BaAuO2 [C2/m, #12] by r2SCAN+D3(BJ)-ATM (remark: doubtful: it includes the strain energy of another functional's geometry) → formation energy -1.7 eV per atom